Computed values

Q: What does PBEsol give for Ti₃V₂CN₄ in R3̄m (+1.2% uniaxial strain along [11-20])?
A: The density of states within about 0.2 eV of the Fermi level is 0.477 states/eV per atom.

Task: estimate the PW91 result for TaV₂WSi₄ in Pmmm (at 4 GPa).
Answer: density of states within about 0.2 eV of the Fermi level 0.625 states/eV per atom

Q: What does r²SCAN give for Nb₂CAs MAX phase in P6₃/mmc (+1.5% biaxial strain in the (0001) plane, other dimensions held)?
A: The density of states within about 0.2 eV of the Fermi level is 0.325 states/eV per atom, the energy relative to the unstrained cell is 9.059 meV/atom and the mean in-plane stress, positive in tension is 6.713 GPa.

Q: What does WC give for Ti2InC in P63/mmc?
A: The density of states within about 0.2 eV of the Fermi level is 0.309 states/eV per atom.